{"compound": "barium orthogermanate (Ba₂GeO₄)", "space_group": "Pnma, No. 62", "measured": "density = 5.71 g/cm³ (orthorhombic)", "method": "r2SCAN", "density [g/cm³]": 5.76, "energy above competing phases [meV/atom]": -62, "cohesive energy [eV/atom]": 5.48}
{"compound": "BaCa2V2O8", "space_group": "R-3", "method": "r2SCAN", "density [g/cm³]": 4.19, "energy above competing phases [meV/atom]": -10, "cohesive energy [eV/atom]": 6.06}
{"compound": "Lu₂O₆W", "space_group": "P2/c, No. 13", "method": "r2SCAN", "density [g/cm³]": 9.75, "energy above competing phases [meV/atom]": -48, "cohesive energy [eV/atom]": 7.02}
{"compound": "AlLaPt", "space_group": "Pnma, No. 62", "method": "r2SCAN", "density [g/cm³]": 9.18, "energy above competing phases [meV/atom]": -21, "cohesive energy [eV/atom]": 5.53, "states at Fermi level [per eV per atom]": 0.42}
{"compound": "PrCuAsO", "space_group": "P4/nmm", "method": "HSE06", "density [g/cm³]": 6.91, "energy above competing phases [meV/atom]": 33}
{"compound": "ZrNbGa", "space_group": "P63/mmc", "method": "r2SCAN+rVV10", "density [g/cm³]": 7.74, "energy above competing phases [meV/atom]": 57, "cohesive energy [eV/atom]": 5.72, "states at Fermi level [per eV per atom]": 0.42}
{"compound": "O₆SbY₃", "space_group": "R3, No. 146", "method": "r2SCAN", "density [g/cm³]": 5.23, "energy above competing phases [meV/atom]": 174, "cohesive energy [eV/atom]": 6.33}
{"compound": "baddeleyite-type tantalum oxynitride", "method": "PBEsol", "density [g/cm³]": 11.05, "energy above competing phases [meV/atom]": -74}
{"compound": "layered lithium chromium oxide", "space_group": "R3̄m, No. 166", "method": "r2SCAN+rVV10", "density [g/cm³]": 4.40, "energy above competing phases [meV/atom]": -129, "cohesive energy [eV/atom]": 5.24}
{"compound": "L12 scandium trialuminide", "measured": "density = 3.032 g/cm³ (X-ray density)", "method": "r2SCAN", "density [g/cm³]": 3.06, "cohesive energy [eV/atom]": 4.18, "states at Fermi level [per eV per atom]": 0.297}
{"compound": "N₂Ti₂V", "space_group": "Immm, No. 71", "method": "r2SCAN", "density [g/cm³]": 5.43, "energy above competing phases [meV/atom]": 105, "cohesive energy [eV/atom]": 6.20, "states at Fermi level [per eV per atom]": 0.51}
{"compound": "NdIr2Si2", "space_group": "P4/nmm", "method": "r2SCAN", "density [g/cm³]": 11.32, "energy above competing phases [meV/atom]": 26, "states at Fermi level [per eV per atom]": 0.48}
{"compound": "BaGe₂Mg₄", "space_group": "Cmmm, No. 65", "method": "PBEsol", "density [g/cm³]": 3.78, "energy above competing phases [meV/atom]": 29, "states at Fermi level [per eV per atom]": 0.32}
{"compound": "chalcopyrite silver gallium selenide", "space_group": "I4̄2d, No. 122", "measured": "density = 5.84 g/cm³ (chalcopyrite, X-ray), cohesive energy = 3.651 eV per atom (mass spectrometry)", "method": "r2SCAN", "density [g/cm³]": 5.60, "energy above competing phases [meV/atom]": -40, "cohesive energy [eV/atom]": 3.23}
{"compound": "CaGaPt", "space_group": "Pnma, No. 62", "method": "r2SCAN", "density [g/cm³]": 8.52, "energy above competing phases [meV/atom]": -25, "cohesive energy [eV/atom]": 4.52, "states at Fermi level [per eV per atom]": 0.55}
{"compound": "Ca₂Cu₂Zn₁₅", "space_group": "R3̄m, No. 166", "method": "r2SCAN+rVV10", "density [g/cm³]": 6.80, "energy above competing phases [meV/atom]": 34, "cohesive energy [eV/atom]": 2.19, "states at Fermi level [per eV per atom]": 0.29}
{"compound": "thallium antimony telluride (TlSbTe₂)", "space_group": "R3̄m, No. 166", "measured": "density = 7.26 g/cm³", "method": "r2SCAN+rVV10", "density [g/cm³]": 7.21, "energy above competing phases [meV/atom]": -23, "cohesive energy [eV/atom]": 2.76}
{"compound": "CoFeGaV", "space_group": "F4̄3m, No. 216", "method": "r2SCAN", "density [g/cm³]": 8.24, "energy above competing phases [meV/atom]": 22, "cohesive energy [eV/atom]": 4.46, "states at Fermi level [per eV per atom]": 0.35}
{"compound": "gadolinium oxychloride (GdOCl)", "space_group": "P4/nmm, No. 129", "method": "r2SCAN", "density [g/cm³]": 6.62, "cohesive energy [eV/atom]": 6.10}
{"compound": "Co4Ga3Ge", "space_group": "Im-3m", "system": "no spin", "method": "r2SCAN", "density [g/cm³]": 9.31, "cohesive energy [eV/atom]": 3.98, "states at Fermi level [per eV per atom]": 1.216}
{"compound": "FeGeMn₂", "space_group": "F4̄3m, No. 216", "method": "r2SCAN", "density [g/cm³]": 7.68, "energy above competing phases [meV/atom]": 88, "cohesive energy [eV/atom]": 3.80, "states at Fermi level [per eV per atom]": 0.59}
{"compound": "La₂N₂S", "space_group": "C2/c, No. 15", "method": "r2SCAN+rVV10", "density [g/cm³]": 5.94, "energy above competing phases [meV/atom]": -53, "cohesive energy [eV/atom]": 6.07}
{"compound": "Cd₂SiTe₄", "space_group": "I4̄, No. 82", "method": "r2SCAN", "density [g/cm³]": 5.46, "energy above competing phases [meV/atom]": 12, "cohesive energy [eV/atom]": 2.63}
{"compound": "Mg8Sc15CrO32", "space_group": "R-3m", "method": "PBE0", "density [g/cm³]": 3.60, "energy above competing phases [meV/atom]": 39}
{"compound": "AlLaSi₂", "space_group": "P3̄m1, No. 164", "method": "r2SCAN", "density [g/cm³]": 4.24, "energy above competing phases [meV/atom]": -5, "cohesive energy [eV/atom]": 4.78, "states at Fermi level [per eV per atom]": 0.29}
{"compound": "C₄Nb₂Ti₃", "space_group": "C2/m, No. 12", "method": "r2SCAN", "density [g/cm³]": 5.90, "energy above competing phases [meV/atom]": 2, "cohesive energy [eV/atom]": 7.23, "states at Fermi level [per eV per atom]": 0.36}
{"compound": "Cd₂InNi", "space_group": "P6₃/mmc, No. 194", "method": "r2SCAN+rVV10", "density [g/cm³]": 8.99, "energy above competing phases [meV/atom]": 54, "cohesive energy [eV/atom]": 2.61, "states at Fermi level [per eV per atom]": 0.28}
{"compound": "Bi₆Ca₅In₂", "space_group": "Pbam, No. 55", "method": "r2SCAN+rVV10", "density [g/cm³]": 6.82, "energy above competing phases [meV/atom]": -17, "cohesive energy [eV/atom]": 3.22, "states at Fermi level [per eV per atom]": 0.17}
{"compound": "HfZr9In2", "space_group": "P4/mmm", "method": "r2SCAN+rVV10", "density [g/cm³]": 7.59, "energy above competing phases [meV/atom]": 32, "cohesive energy [eV/atom]": 5.67, "states at Fermi level [per eV per atom]": 0.86}
{"compound": "H-type lanthanum disilicate", "measured": "La2Si2O7 (type G (pseudo-orthorhombic, P21/n), P21/c): density = 4.61 g/cm³ (powder, 293 K, pycnometer)", "method": "SCAN", "density [g/cm³]": 5.12}
{"compound": "Mg2Pb2As3P", "space_group": "C2", "method": "r2SCAN+rVV10", "density [g/cm³]": 5.30, "energy above competing phases [meV/atom]": 169, "cohesive energy [eV/atom]": 3.05}
{"compound": "GeMo₃", "space_group": "P4₂/nbc, No. 133", "measured": "GeMo3 (cubic, Pm-3n): density = 9.7 g/cm³", "method": "r2SCAN", "density [g/cm³]": 9.69, "energy above competing phases [meV/atom]": 165, "cohesive energy [eV/atom]": 5.18, "states at Fermi level [per eV per atom]": 0.60}